First-principles data

formula  space group  system  theory  remark  result
tetragonal DyCuOSe  No. 129  -  DFT (r2SCAN)  not the ground state  density of states N(E) averaged over approximately E_F ± 0.2 eV 1.307 states/eV per atom; spin polarisation in the vicinity of the Fermi level -89.97 %; maximum local spin moment 4.808 μ_B
trigonal Ge2BiInTe5  No. 156  Si_In, 1 in 4  rVV10  -  density of states N(E) averaged over approximately E_F ± 0.4 eV 0.304 states/eV per atom
monoclinic Sr3Au9Ag2  No. 12  neutral Ag_Au (8-fold site), 28-atom cell, from the pure elements  DFT (r2SCAN)  -  ΔE_f 0.3 eV
trigonal NiAuAgIn2  No. 156  neutral Ag_i, 30-atom cell  DFT (r2SCAN)  doubtful: the cell, or its vacuum, may be too small for this result  largest host-atom relaxation distance 1.062 Å
HfZrAuAg  P4mm  neutral Hf vacancy, 32-atom cell  DFT (r2SCAN)  -  avg. 1NN radial relaxation around the defect (+ outward, − inward) -0.063 Å; largest host-atom relaxation distance 0.195 Å
trigonal Pd2In3  No. 164  Mn_Pd, 1 in 12  DFT (r2SCAN)  -  unit-cell edge length a 4.571 Å; lattice parameter c 5.547 Å; doped-site bond distance d_avg, averaged over the 11 nearest neighbours 2.891 Å; volume change per atom 0.636 %
Sc4CoCu3  P4/mmm  (110) surface, 6.7 Å film  DFT-PBEsol  -  average nearest-neighbor distance 2.643 Å; height difference between the highest and lowest nuclei in the film 4.541 Å; minimum atomic pair distance r_min 2.460 Å
trigonal InAlPSb  No. 156  (11-20) facet, 8.5 Å film  HSE06@PBE  -  ionisation energy 5.5 eV
orthorhombic Ba2Au2Sn  No. 71  (100) facet, 7.1 Å film  DFT (LDA)  -  surface energy σ 0.9 J/m2
tetragonal TiCu2Sb  No. 123  neutral V_Ti, 32-atom cell  r2SCAN+D3(BJ)-ATM  -  density of states N(E) averaged over approximately E_F ± 0.4 eV 0.495 states/eV per atom
orthorhombic LaUW2B8  No. 38  -  DFT (r2SCAN)  doubtful  volume 11 Å³ per atom
tetragonal RaCd2P2  No. 139  -  sX-LDA  -  computed band gap 0.5 eV
cubic CrFe4Rh  No. 216  neutral V_Rh, 24-atom cell  BLYP  doubtful  density of states N(E) averaged over approximately E_F ± 0.4 eV 1.055 states/eV per atom; spin polarisation in the vicinity of the Fermi level -6.52 %; net μ_spin per cell 23.29 μ_B; maximum local spin moment 3.014 μ_B
orthorhombic TaV2Ge6  No. 21  Hf_V, 1 in 8  optB86b-vdW  -  density of states N(E) averaged over approximately E_F ± 0.4 eV 0.441 states/eV per atom
tetragonal BaCuN  No. 131  -  HSE12s+SOC  -  computed widest DOS gap near the Fermi level E_F 0.260 eV; computed energy gap between occupied and unoccupied states 0.260 eV
rhombohedral Sc2Zn2O5  No. 160  neutral V_O (site 5 of 5), 36-atom cell, from the pure elements  hybrid DFT (HSE06)  doubtful: it includes the strain energy of another functional's geometry  ΔE_f 5.4 eV
tetragonal AgCu5P  No. 123  neutral V_Ag, 28-atom cell, from the pure elements  hybrid DFT (HSE06)  doubtful: it includes the strain energy of another functional's geometry  ΔE_f 1.1 eV
Th3P4-type La3S4  -  C_S, 1 in 16  hybrid DFT (HSE06)  doubtful: the average over energy may be far from the value at the Fermi level itself, and can even change the other way  density of states N(E) averaged over approximately E_F ± 0.4 eV 0.439 states/eV per atom
triclinic TiAgF6  No. 2  neutral Cu_i, 32-atom cell  DFT (r2SCAN)  -  largest host-atom relaxation distance 0.471 Å
NiZnAl4  I41/amd  -  SevenNet-l3i5 (machine-learned potential)  -  bulk modulus B_0 90 GPa
tetragonal Hg2SiTe4  No. 121  (101) facet, 16.7 Å film  DFT-PBEsol  -  computed band gap 1.0 eV
SrMgSn  Pnma  (001) surface, 17.5 Å film  HSEsol  doubtful: it includes the strain energy of another functional's geometry  surface energy σ 0.8 J/m2
tetragonal Mg2PtSn  No. 123  -  hybrid DFT (HSE06)  -  computed band gap 0.0 eV
orthorhombic In7P3As3Sb  No. 44  neutral V_In (site 5 of 7), 28-atom cell, from the pure elements  MS-PBEl  doubtful: it includes the strain energy of another functional's geometry  ΔE_f 3.9 eV
tetragonal monostrontium ruthenate  No. 140  Hf_Ru, 1 in 8  DFT-PBEsol  -  density of states N(E) averaged over approximately E_F ± 0.4 eV 0.487 states/eV per atom; spin polarisation in the vicinity of the Fermi level -16.71 %; net μ_spin per cell 11.77 μ_B; maximum local spin moment 1.106 μ_B
triclinic La6Bi2AsTe3  No. 2  -  hybrid DFT (HSE06)  -  density of states N(E) averaged over approximately E_F ± 0.4 eV 0.344 states/eV per atom
monoclinic HfZr3Se4Te4  No. 8  -  rVV10  -  density of states N(E) averaged over approximately E_F ± 0.4 eV 0.251 states/eV per atom
Bi4Si3O12  I-43d  Se substituting for Si, 1 in 6  DFT (r2SCAN)  -  doped-site bond distance d_avg, averaged over the 4 nearest neighbours 1.844 Å; volume change per atom 1.641 %
TiWCu  -  (100) film, about 8 Å thick (on the ordered crystal's own axes), with Pt for the outermost Cu  DFT-PBEsol  -  density of states N(E) averaged over approximately E_F ± 0.2 eV 0.887 states/eV per atom
rhombohedral BaSrPtZn  No. 160  (11-20) facet, 4.4 Å film  DFT (LDA)  -  vacuum work function 2.8 eV
trigonal ScPdP  No. 157  -  DFT (r2SCAN)  -  unit-cell edge length a 6.602 Å; lattice parameter c 3.776 Å
K2AgAuS2  C2/m  (100) surface, 12.1 Å film  optB86b-vdW  -  computed band gap 1.9 eV